DFT results

Q: What does HSE06 give for gallium on the arsenic site near the Al₂O₃/In₀.₅Ga₀.₅As(110) interface (site 3.1 Å inside In₀.₅Ga₀.₅As from interface 1, where the upper (110) face of In₀.₅Ga₀.₅As meets Al₂O₃, with 2 Ga and 2 In nearest neighbours) (remark: one site in one model; one charge is only metastable; this method missed its lab check)?
A: The E_t − E_v (0/-2), In₀.₅Ga₀.₅As is 0.83 eV, the trap depth below the In₀.₅Ga₀.₅As conduction band edge, 0/-2 transition is -0.31 eV, the 0/-2 trap level above the valence band edge of amorphous Al₂O₃ is 4.91 eV, the thermodynamic transition level (0/-2), energy below the conduction band minimum of amorphous Al₂O₃ is 0.53 eV, the E_t − E_v (-1/-2), In₀.₅Ga₀.₅As is 0.75 eV and the trap depth below the In₀.₅Ga₀.₅As conduction band edge, -1/-2 transition is -0.23 eV.